Simulation summary

D023-Ga3Zr by LDA → magnetic moment 0.00 μB/atom
PrGeO (R-3m), (10-11) surface by r²SCAN+rVV10 (remark: may be polar) → surface energy 1.15 J/m2
GdGaCl (P-3m1) by r²SCAN+rVV10 → largest atomic moment 7.06 μB, magnetisation 0.00 T, lead of parallel spins over the best other order -16 meV per magnetic atom
BiSn2Ga (R3m) by r²SCAN+rVV10 → density 6.43 g/cm³, energy above competing phases 20 meV/atom, cohesive energy 3.11 eV/atom, states at Fermi level 0.05 per eV per atom
Cu2O (Pn-3m), temperature: 300 by Boltzmann equation in PET-MAD, on a structure that the potential relaxed and DFT didn't → share of the lattice thermal conductivity that is tunnelling between modes at 300 K by the Boltzmann equation in a learned potential 5.74 %, share of the heat-carrying phonons' scattering that is by four-phonon collisions at 300 K by the Boltzmann equation in a learned potential 30.8 %, free path beyond which half of the heat is carried at 300 K by the Boltzmann equation in a learned potential 6.5 nm, lattice thermal conductivity along a at 300 K by the Boltzmann equation in a learned potential 4.37 W/(m K), lattice thermal conductivity along b at 300 K by the Boltzmann equation in a learned potential 4.37 W/(m K), lattice thermal conductivity along c at 300 K by the Boltzmann equation in a learned potential 4.37 W/(m K) [expt.: thermal conductivity = 5.58 W/(m K) (cuprite, 299 K), thermal conductivity = 0.0544 W/(cm K) (296.6 K, 99.9% pure, crystals with polycrystalline interface)]
ordered Mg0.5Cd0.5SnP2 (I-4) by Boltzmann equation in r²SCAN+rVV10 → share of the lattice thermal conductivity that is tunnelling between modes at 300 K by the Boltzmann equation in r2SCAN 0.34 %, ratio of the lattice thermal conductivity in r2SCAN with dispersion forces at 300 K in the best direction to that in the worst 1, lattice thermal conductivity in r2SCAN with dispersion forces at 300 K in the worst direction 14.45 W/(m K), mean width of the phonons, as a share of their frequency, in r2SCAN with dispersion forces at 300 K 0.6 %, mean lattice thermal conductivity at 300 K by the Boltzmann equation in r2SCAN 14.48 W/(m K)
Ba5OS4 (R-3m) by a learned potential, harmonic, on a structure that the potential relaxed and DFT didn't → lowest optical phonon at Γ (negative if imaginary) by a learned potential 43 cm⁻¹, highest phonon at Γ without the LO shift by a learned potential 310 cm⁻¹, lowest phonon among the waves that double the cell (negative if imaginary) by a learned potential 24 cm⁻¹, most imaginary phonon (negative, or 0 if there is none) by a learned potential 0 cm⁻¹, top of the phonon spectrum by a learned potential 337 cm⁻¹, mean phonon frequency by a learned potential 140 cm⁻¹
CuLa3N3 (P4/mmm) by r²SCAN+rVV10 → magnetic moment 0.00 μB/atom